Calculated properties

amorphous oxide with a metal composition of In:Ga:Zn = 3:2:1, 24 Ga atoms, pristine structure from quench run 8 by r2SCAN with semicore states (remark: such values missed their lab check; a learned potential made the glass) => mean absolute ⁷¹Ga quadrupolar coupling constant C_Q over all sites 16.0 MHz, mean absolute ⁷¹Ga quadrupolar coupling constant C_Q over the 15 sites coordinated by 4 O atoms 17.4 MHz, mean absolute ⁷¹Ga quadrupolar coupling constant C_Q over the 9 sites coordinated by 5 O atoms 13.6 MHz
amorphous oxide with a metal composition of In:Ga:Zn = 2:3:1, 36 Ga atoms, pristine structure from quench run 5 by LAK on r2SCAN geometries (remark: such values missed their lab check; a learned potential made the glass) => mean absolute ⁷¹Ga quadrupolar coupling constant C_Q over all sites 14.8 MHz, mean absolute ⁷¹Ga quadrupolar coupling constant C_Q over the 23 sites coordinated by 4 O atoms 14.6 MHz, mean absolute ⁷¹Ga quadrupolar coupling constant C_Q over the 13 sites coordinated by 5 O atoms 15.1 MHz
a-Ga2O3, 72 Ga atoms, pristine structure from quench run 8 by r2SCAN with semicore states (remark: such values missed their lab check; a learned potential made the glass) => mean absolute ⁷¹Ga quadrupolar coupling constant C_Q over all sites 18.5 MHz, mean absolute ⁷¹Ga quadrupolar coupling constant C_Q over the 38 sites coordinated by 4 O atoms 18.9 MHz, mean absolute ⁷¹Ga quadrupolar coupling constant C_Q over the 28 sites coordinated by 5 O atoms 18.8 MHz, mean absolute ⁷¹Ga quadrupolar coupling constant C_Q over the 6 sites coordinated by 6 O atoms 14.1 MHz
amorphous Ga-Zn oxide (Ga:Zn = 1:1), 36 Ga atoms, defect-free, quenched sample 6 by LAK on r2SCAN geometries (remark: such values missed their lab check; a learned potential made the glass) => mean absolute ⁷¹Ga quadrupolar coupling constant C_Q over all sites 15.0 MHz, mean absolute ⁷¹Ga quadrupolar coupling constant C_Q over the 32 sites coordinated by 4 O atoms 15.2 MHz, mean absolute ⁷¹Ga quadrupolar coupling constant C_Q over the 4 sites coordinated by 5 O atoms 13.6 MHz